Computed values

Within r²SCAN+rVV10, TiDyO$_{3}$Cl in C2/m is found to have a mass density of 5.54 g/cm³ and a signed distance to the hull of all other phases (positive above) of -16 meV/atom.

Within DFT-r2SCAN, AuSr$_{2}$N in Cmcm is found to have a mass density of 6.82 g/cm³, a signed distance to the hull of all other phases (positive above) of 3 meV/atom, a cohesive energy per atom of 3.70 eV per atom and a D(E$_{F}$) of 0.08 per eV per atom.

Within DFT-r2SCAN, Au$_{4}$KCs$_{8}$ in I4/m is found to have a mass density of 3.55 g/cm³, a signed distance to the hull of all other phases (positive above) of 27 meV/atom, a cohesive energy per atom of 1.74 eV per atom and a D(E$_{F}$) of 0.79 per eV per atom.

NbTiB in Cmcm was studied in DFT-r2SCAN, where its mass density equals 6.42 g/cm³, its signed distance to the hull of all other phases (positive above) equals 74 meV/atom, its cohesive energy per atom equals 6.28 eV per atom and its D(E$_{F}$) equals 0.88 per eV per atom.

Experimentally, Mo2C (phase not stated) has a density of 9.1 g/cm³. Experimentally, Mo2C (β, hexagonal, P63/mmc) has a cohesive energy of 7.18 eV per atom (atomization energy from thermochemical data at 298 K). Mo$_{2}$C in P-31m was studied in DFT-r2SCAN, where its mass density equals 9.07 g/cm³, its signed distance to the hull of all other phases (positive above) equals 19 meV/atom, its cohesive energy per atom equals 6.40 eV per atom and its D(E$_{F}$) equals 0.64 per eV per atom.

NbCsN$_{2}$ in Fd-3m was studied in DFT-r2SCAN, where its mass density equals 4.79 g/cm³, its signed distance to the hull of all other phases (positive above) equals 9 meV/atom and its cohesive energy per atom equals 5.18 eV per atom.

Within r²SCAN+rVV10, ordered BeSiAs$_{0.5}$P$_{1.5}$ in C2 is found to have a mass density of 2.93 g/cm³, a signed distance to the hull of all other phases (positive above) of 4 meV/atom and a cohesive energy per atom of 4.31 eV per atom.

SnS$_{2}$O$_{8}$ in C2/c was studied in r²SCAN+rVV10, where its mass density equals 3.49 g/cm³, its signed distance to the hull of all other phases (positive above) equals 94 meV/atom and its cohesive energy per atom equals 4.36 eV per atom.

In the lab, SiO2 (amorphous, fused quartz glass) shows a density of 2.2 g/cm³ (293 K). In the lab, SiO2 (α-quartz, P3121) shows a cohesive energy of 6.41 eV per atom. moganite (SiO$_{2}$) was studied in r²SCAN+rVV10, where its mass density equals 2.74 g/cm³, its signed distance to the hull of all other phases (positive above) equals -454 meV/atom and its cohesive energy per atom equals 6.53 eV per atom.

FeHoC$_{2}$ in Amm2 was studied in DFT-r2SCAN, where its mass density equals 8.39 g/cm³, its signed distance to the hull of all other phases (positive above) equals 26 meV/atom and its D(E$_{F}$) equals 0.37 per eV per atom.

Al$_{4}$Y$_{2}$Sr$_{6}$O$_{15}$ in C2 was studied in r²SCAN+rVV10, where its mass density equals 4.55 g/cm³, its signed distance to the hull of all other phases (positive above) equals -12 meV/atom and its cohesive energy per atom equals 6.29 eV per atom.

Within r²SCAN+rVV10, KLiS in P63/mmc is found to have a mass density of 1.93 g/cm³, a signed distance to the hull of all other phases (positive above) of 55 meV/atom and a cohesive energy per atom of 3.26 eV per atom.

VHfB$_{4}$ in P6/mmm was studied in DFT-r2SCAN, where its mass density equals 8.55 g/cm³, its signed distance to the hull of all other phases (positive above) equals 41 meV/atom, its cohesive energy per atom equals 6.85 eV per atom and its D(E$_{F}$) equals 0.30 per eV per atom.

B2 RuZr was studied in DFT-r2SCAN, where its mass density equals 9.22 g/cm³, its signed distance to the hull of all other phases (positive above) equals -218 meV/atom, its cohesive energy per atom equals 6.71 eV per atom and its D(E$_{F}$) equals 0.23 per eV per atom.

Within DFT-r2SCAN, ScCoAl in Amm2 is found to have a mass density of 4.66 g/cm³, a signed distance to the hull of all other phases (positive above) of 37 meV/atom, a cohesive energy per atom of 4.56 eV per atom and a D(E$_{F}$) of 0.58 per eV per atom.

Within r²SCAN+U, MnSr$_{2}$Si$_{2}$O$_{7}$ melilite is found to have a mass density of 3.87 g/cm³ and a signed distance to the hull of all other phases (positive above) of -16 meV/atom.

LiThAu in P4/nmm was studied in DFT-r2SCAN, where its mass density equals 10.58 g/cm³, its signed distance to the hull of all other phases (positive above) equals -32 meV/atom, its cohesive energy per atom equals 4.14 eV per atom and its D(E$_{F}$) equals 0.77 per eV per atom.

AlZnAsSe in R3m was studied in DFT-r2SCAN, where its mass density equals 4.49 g/cm³, its signed distance to the hull of all other phases (positive above) equals 0 meV/atom and its cohesive energy per atom equals 3.35 eV per atom.

In$_{2}$Mg$_{2}$Te$_{5}$ in C2 was studied in r²SCAN+rVV10, where its mass density equals 4.84 g/cm³, its signed distance to the hull of all other phases (positive above) equals 21 meV/atom and its cohesive energy per atom equals 3.06 eV per atom.

BaPd2In2 in P4/nmm was studied in r²SCAN+rVV10, where its mass density equals 7.90 g/cm³, its signed distance to the hull of all other phases (positive above) equals 23 meV/atom, its cohesive energy per atom equals 3.94 eV per atom and its D(E$_{F}$) equals 0.57 per eV per atom.

Within DFT-r2SCAN, AlCr$_{4}$B$_{6}$ in Cmmm is found to have a mass density of 5.33 g/cm³, a signed distance to the hull of all other phases (positive above) of -1 meV/atom, a cohesive energy per atom of 5.34 eV per atom and a D(E$_{F}$) of 0.27 per eV per atom.

Within r²SCAN+rVV10, ordered Sn$_{0.25}$Ge$_{0.75}$Te in R3m is found to have a mass density of 6.10 g/cm³, a signed distance to the hull of all other phases (positive above) of 38 meV/atom and a cohesive energy per atom of 3.29 eV per atom.

Within DFT-r2SCAN, SnNiCuAgO$_{4}$ in P2/m is found to have a mass density of 6.78 g/cm³, a signed distance to the hull of all other phases (positive above) of 62 meV/atom and a cohesive energy per atom of 4.38 eV per atom.

alpha-NaFeO2-type SrHfN2 in R-3m was studied in rev-vdW-DF2, where its mass density equals 8.58 g/cm³ and its signed distance to the hull of all other phases (positive above) equals -88 meV/atom.